Computed values

Within PBEsol on r2SCAN geometries, Nb-site Sb in NbN [P-6m2] (remark: not checked against measurements) is found to have a defect formation energy of dissolved Sb, chemical potentials fixed by bulk Sb and bulk Nb of 5.35 eV.

A Ga atom (neighbours O at 1.90, 1.91, 1.97 and 2.02 Å; H at 1.72 Å; nearest metal Ga at 3.11 Å; 1.72 Å from the defect) at an O vacancy with one H 4.4 Å away (charge +1; as H on metal; the missing O was bonded to 1 In and 2 Ga; the metals nearest to the vacant site are Ga at 2.1 Å, Ga at 2.5 Å, In at 2.7 Å, In at 3.1 Å and Ga at 3.2 Å) in a-In-Ga-O (cation ratio In:Ga = 2:1) was studied in LAK on r2SCAN geometries (remark: such values missed their lab check; a learned potential made the glass), where its gallium-71 quadrupolar coupling C_Q equals 13.7 MHz and its EFG tensor asymmetry equals 0.13.

Within PBEsol on HSE06 geometries, Cd on Ga's site next to O on P's site in zinc-blende GaP [F-43m] (charge -1, spin 1/2, about C3v symmetry, nucleus: Ga with 4 P at 2.36 to 2.38 Å, 4.0 Å from the atom with the most spin, mean of 6 alike) (remark: this charge is never the stable one; probably depends on the cell's size; the isotropic part lacks core polarization) is found to have an isotropic hyperfine parameter a(⁶⁹Ga) of 115 MHz and a b(⁶⁹Ga) (axial hf term, A∥ = a + 2b) of 2.52 MHz.

Within r2SCAN on HSE06 geometries, vanadium (V, which isn't a vacancy) on Mg's site in MgO [Fm-3m] (charge +1, spin 1, about D4h symmetry, nucleus: O with 1 V at 2.08 Å and 5 Mg at 2.11 to 2.14 Å, 2.08 Å from the atom with the most spin, mean of 2 alike) is found to have a ¹⁷O quadrupolar coupling constant C_Q of -1.45 MHz and a net unpaired spin inside the atomic Voronoi polyhedron of 0.046 electrons.

Within HISS, the nitrogen vacancy with an added fluorine atom near the interface of Al2O3 deposited on Al0.25Ga0.75N(0001) (1.5 Å into the Al0.25Ga0.75N from interface 1, the Ga face, (0001), of Al0.25Ga0.75N against Al2O3) (remark: one site in one model; shallow levels aren't counted) is found to have a stable charge state at the VBM of Al0.25Ga0.75N of 2 e and a most stable defect charge when the Fermi energy is at the bottom of the Al0.25Ga0.75N conduction band of 0.00 e.

a bilayer of H-WSeTe (Se-W-Te from the bottom) in AbA CbC stacking (sites lettered from the bottom, anions in capitals) was studied in optB86b-vdW (remark: not checked against measurements; sensitive to the choice of valence shells), where its total energy minus that of the AbA BaB stacking sequence equals 34.39 meV per unit cell and its spacing of the atomic planes bounding the van der Waals gap equals 3.455 Å.

the reaction Cu(hfac)2(g) + CH3CH(CH3)OH(g) → Cu(s) + 2 Hhfac(g) + CH3C(CH3)O(g) (Hhfac: hexafluoroacetylacetone (enol), hfac: hexafluoroacetylacetonate) was studied in ωB97M-V with measured sublimation enthalpies (remark: this method missed its lab check), where its Δ_rH(298 K) equals -0.06 eV.

Within r2SCAN on HSE06 geometries, a pair made of Si-site Ti and Si-site Ga in 4H-SiC (4H polytype, charge 0, spin 1/2, on the hexagonal site of Si and the quasi-cubic site of Si, about Cs symmetry, nucleus: Si with 4 C at 1.88 to 1.90 Å, 1.88 Å from the atom with the most spin, mean of 2 alike) (remark: probably depends on the cell's size; rough, as it's sensitive to the k-mesh; the isotropic part lacks core polarization) is found to have a Fermi-contact hyperfine coupling a for silicon-29 of 14.0 MHz and an anisotropic part b of the silicon-29 hyperfine interaction (where A∥ = a + 2b) of -2.16 MHz.

the wet-etch step in which HF in water breaks the Si-H bond of SiH(OH)2-H (3 further explicit waters, etchant at 1 mol/L, an alternative to the lowest path found, associative path) was studied in ωB97M-V/SMD//B3LYP-D4 (remark: this method missed its lab check; a structure keeps a stray imaginary mode), where its overall free-energy barrier ΔG‡ (25 °C, largest climb from the reactants or any earlier minimum) equals 72.9 kJ mol⁻¹.

Mo5Si3 [I4/mcm] (W5Si3-type structure, in tension along [100], other stresses relaxed) was studied in DFT (r2SCAN), where its lowest Γ-point optical phonon frequency at 15% tension (imaginary given as negative) equals 1.70 THz.

Within DFT (r2SCAN), P at an interstitial site in TiSi2 [Cmcm] (another low site, P takes a site of Si and pushes that atom out, P next to 3 Si and 4 Ti, host Si displaced off the lattice sites, 0.35 Å from the nearest ideal Si site) is found to have a net Bader charge of phosphorus of -1.47 e and a QTAIM atomic basin volume of P of 17.7 Å3.

An O atom (bonded to 3 Ga; to 1 In and 2 Ga without the defect; 3.70 Å from the defect) at an O vacancy with one H 3.4 Å away (charge -1; as H on metal; the missing O was bonded to 3 In and 1 Ga; the metals nearest to the vacant site are Ga at 1.5 Å, Zn at 1.9 Å, Ga at 2.2 Å, Zn at 3.2 Å and Ga at 3.3 Å) in a-InGaZnO4 was studied in LAK on r2SCAN geometries (remark: such values missed their lab check; a learned potential made the glass; metals trap two of the electrons, and in HSE06 such forms are almost never as stable as charge +1), where its ¹⁷O quadrupole coupling constant (C_Q) equals 4.30 MHz.

A pair made of N-site P and Ga-site Ca in wurtzite GaN (net spin 0 μB at charge +3 and 1 μB at charge +2, in a metastable form at charge +2) was studied in hybrid DFT (HSE06) (remark: it has rearranged away from the named sites; one charge is never the lowest (negative U); the same atoms are lower as another defect), where its offset ΔQ of the potential energy curve minima for charge states +3 and +2 equals 8.75 amu^½ Å and its max. atomic displacement, +3/+2 equals 0.78 Å.

Within r2SCAN with semicore states, an O atom (bonded to 1 In and 2 Zn at 1.88 to 2.10 Å) in amorphous In-Zn oxide (In:Zn = 1:3) (defect-free, quenched sample 6) (remark: such values missed their lab check; a learned potential made the glass) is found to have a ¹⁷O quadrupole coupling constant (C_Q) of 2.87 MHz.

Within rev-vdW-DF2, an ordered monolayer of the thiol C6H5F9S (R-SH → RS* + ½ H2, R = 1H,1H,2H,2H-perfluorohexyl) on pristine (111) facet of Rh (2.3 molecules per nm², 1 per cell) is found to have a number of gauche defects in the chains of 0 per cell, a mean molecule–substrate bond count of 3 per molecule and a bond length ⟨r(S_mol–Rh_surf)⟩ of 2.50 Å.

A C atom (in C3H9OSi; bonded to 3 H and Si; C-Si 1.88 Å) of reacted SiMe3(OH) (split into C3H9OSi (on Hf) and H (on O)) on clean (-111) face of HfO2 in the monoclinic phase (coverage 0.76 per nm²) was studied in HSE06 ΔSCF on r2SCAN+rVV10 geometries (remark: its lab check passed, but had no case like this; other products may be lower), where its C 1s core-level binding energy (CLBE, from the surface's pre-adsorption vacuum level, aligned to one measured peak) equals 289.05 eV.

Within r2SCAN on r2SCAN+rVV10 geometries, a C atom (in C12H31MoN4; bonded to 3 H and N; C-N 1.47 Å; one of 2 alike) of reacted Mo(NtBu)2(NMe2)2 (turned into C12H31MoN4 (with H from the slab, on O)) on dimerized Si(100) (2×1) fully covered by OH/H pairs, one per dimer, with the OH groups in line along one side of the row (coverage 0.42 per nm²) (remark: the surface is metastable, as it has a lower form; other products may be lower) is found to have a net Bader charge of the carbon atom in the ground state of 0.31 e, a Bader charge on C in the core-hole state, including the charge of the hole of -0.81 e, an adsorbate's uptake of Bader electrons in response to core ionisation (overstates the charge transfer) of 0.10 and a peak-to-peak variation of the initial-state carbon 1s shift among like atoms of 0.23 eV.

Ti-site Hg in tetragonal SrTiO3 [I4/mcm] (net spin 1 μB at charge -1 and 0 μB at charge -2) was studied in HISS + one-dimensional multiphonon theory with HSE06 coupling (remark: one charge is never the lowest (negative U); the carrier changes its orbital on the way; depends on the cell's size; may include a distortion of the host itself; such values missed their lab check badly, and real capture can be far faster), where its σ_n (direct multiphonon, 300 K, q = -1) equals 1.8e-20 cm².

Mn diffusion via vacancies in RuSi [Pm-3m] (on Ru's site, paired with a vacancy of Ru) was studied in DFT (r2SCAN), where its Q_B(Mn, TS) from Bader charge analysis equals -0.08 e, its magnetic moment of Mn at the transition state equals 0 μ_B, its relaxation volume at the saddle point equals -1.1 Å3, its d_min(Mn-Si) at the TS equals 2.27 Å and its d_min(Mn-Ru) at the TS equals 2.89 Å.

The band of the antisymmetric deformation of CH3 bonded to C (mixed with the scissor of CH2 bonded to two C; 2 modes per cell) at the reacting site before the step O-H* + O-Si(nPr)Cl2* → (O)2Si(nPr)Cl* + HCl (earlier: Si(nPr)Cl3 binds at O-H and loses Cl as HCl) on a-SiO2 surface at a coverage of 4.1 OH/nm² (1.5 nm² cell) was studied in r2SCAN+rVV10 (remark: such values missed their lab check in r2SCAN+rVV10; one small patch, and a learned potential made the glass), where its harmonic wave number of the lowest-energy mode in the band equals 1481 1/cm and its harmonic wavenumber of the highest mode in the band equals 1490 1/cm.

Within rev-vdW-DF2, the reaction Ir(CH2CHCH2)3* → Ir(CH2CHCH2)2(CH2CCH2)* + H* on Ir(111) precovered with 1.9 CH2CHCH2 per nm² (1.61 nm² cell) is found to have a r(C···H) of the scissile bond in the transition structure of 1.25 Å, an absolute value of the transition-state imaginary frequency, frozen slab of 73 1/cm, a transition-state net Bader charge of the adsorbate of -0.04 e and an E_ZPE(TS) − E_ZPE(IS) of -0.08 eV.

An O atom (bonded to 2 Ga and 1 Zn; 3.54 Å from the defect) at interstitial H (charge +1; as a hydroxyl; nearest metals Ga at 2.3 Å, Zn at 2.5 Å, Zn at 2.5 Å, Ga at 2.9 Å and Ga at 3.1 Å) in a-Ga-Zn-O (cation ratio Ga:Zn = 2:1) was studied in LAK on r2SCAN geometries (remark: such values missed their lab check; a learned potential made the glass), where its ¹⁷O quadrupole coupling constant (C_Q) equals 4.99 MHz.

the reaction MoF6* + H* → MoF5* + HF* on Si-terminated tetragonal MoSi2(112) precovered with 7.3 H per nm² (1.24 nm² cell) was studied in harmonic transition-state theory on rev-vdW-DF2 (remark: this method missed its lab check on clean surfaces' barriers; the layer rearranges into a higher form than its reference, and a lower one may exist; a ligand has nearly left the adsorbed molecule; a lower path, on which other bonds change too, may exist; may be too fast, as any rise to the separated fragments isn't counted), where its log10 k_fwd (s⁻¹ per site, unit coverages) at 200 °C equals -12.9, its log10 k_fwd (s⁻¹ per site, unit coverages) at 300 °C equals -8.2 and its log10 k_fwd (s⁻¹ per site, unit coverages) at 400 °C equals -4.8.

Within transition-state theory on rev-vdW-DF2//r2SCAN+rVV10, the etch step (*N)2SiF2 + HCl(g) → (*N)SiClF2 + *NH (HCl breaking the Si-N back bond; once the site has reacted with 1 HF) on a-Si3N4 surface at coverages of 4.3 nm⁻² for NH2 and 4.3 nm⁻² for NH (at the Si that starts bonded to F at 1.59, F at 1.61, N at 1.73 and N at 1.75 Å, whose 1.73 Å bond breaks, 1.16 nm² cell) (remark: r2SCAN+rVV10 missed its lab check on barriers; a higher saddle may lie on the way; a proton is already shared or passed in the adsorbed state; its edge-sharing tetrahedra may be unusually reactive; one patch of a glass that a learned potential made; one site of one small amorphous model; the surface is metastable, as it has a lower form) is found to have a log10(k/s⁻¹) for barrier crossing from the adsorbed state at 25 °C of -16.6, a log10(k/s⁻¹) for barrier crossing from the adsorbed state at 250 °C of -4.3 and a log10(k/s⁻¹) for barrier crossing from the adsorbed state at 600 °C of 2.3.

Ag substituting for N in free-standing single-layer h-BN was studied in hybrid DFT (HSE06), where its most stable charge state for E_F at midgap equals 0.00 e, its most positive stable charge state equals 1 e and its most negative thermodynamically stable charge equals -1 e.

Within G0W0@ωB97X-D3(BJ)//ωB97X-D3(BJ), gaseous AlMe3(SMe2) (name: (dimethyl sulfide)trimethylaluminium) is found to have an ionization energy of occupied level 1, counted from the highest, degenerate levels grouped of 9.3 eV.

An O atom (of a hydroxyl; neighbours Ga at 1.92 Å (which has 4 O), In at 2.13 Å (6 O); H at 0.976 Å; 0.98 Å from the defect) at interstitial H (charge +1; as a hydroxyl; nearest metals Ga at 2.5 Å, In at 2.6 Å, Ga at 2.7 Å, Ga at 2.8 Å and In at 3.2 Å) in a-In-Ga-O (cation ratio In:Ga = 1:2) was studied in LAK ΔSCF on r2SCAN geometries (remark: a learned potential made the glass; without the cell's charged background, about 0.2 eV higher per unit of positive charge), where its oxygen 1s core-level binding energy minus its mean value in the film without defects equals 1.79 eV.

one Br atom on a free-standing hexagonal BN monolayer with one N atom and its three nearest neighbours removed and each of the 6 pore-edge atoms saturated by one H (at its deepest site) was studied in rev-vdW-DF2 on r2SCAN+rVV10 geometries, where its net spin moment equals 1 μ_B.

a single F adatom on Nb(100) was studied in DFT-PBEsol (remark: the same calculation in r2SCAN+rVV10 missed its lab check on barriers), where its hopping barrier along the easiest diffusion direction equals 0.239 eV.

the reaction [In(C5H7O2)(H2O)4]²⁺ + C5H7O2⁻ ⇌ [In(C5H7O2)2(H2O)2]⁺ + 2 H2O in aqueous solution (ligand, in any protonation state: acetylacetonate) was studied in LC-ωPBE-D3(BJ)/SMD//B3LYP-D4 with no outer waters (remark: the same calculation in ωB97M-V/SMD missed its lab check; the method's mean absolute error on like measurements is 10.4 log units; a structure keeps a stray imaginary mode), where its log10 of the complex formation constant at 25 °C equals 18.0.

A Zn atom (bonded to 4 O at 1.92 to 2.08 Å; 3.3 Å from the defect's centre; 1.7 Å into the amorphous InGaZnO4 from the interface) at an O vacancy with added 2 H (charge +4; 1.9 Å into the amorphous InGaZnO4 from the interface) in a stack of amorphous Al2O3/amorphous InGaZnO4 heterostructure was studied in r2SCAN ΔSCF on HSE06 geometries (remark: atoms' shifts narrowly missed their lab check; one small model of the interface; includes a wider rearrangement of the stack; atoms move off their sites; the passivant doesn't stay bonded at the defect), where its Zn 2p CLS vs. mean BE inside defect-free a-InGaZnO4 equals 0.98 eV.

the reaction NiCp(NO)* → Ni(NO)* + (Cp)* on Al/Ni-terminated NiAl(110) precovered with 22.4 Ni per nm² (0.94 nm² cell) was studied in optB88-vdW//rev-vdW-DF2 (remark: the same calculation in rev-vdW-DF2 missed its lab check on clean surfaces' barriers; the surface itself rearranges; the layer rearranges into a higher form than its reference, and a lower one may exist; only an estimate, as no saddle converged), where its transition-state energy referenced to the vapour-phase reactant equals -3.28 eV.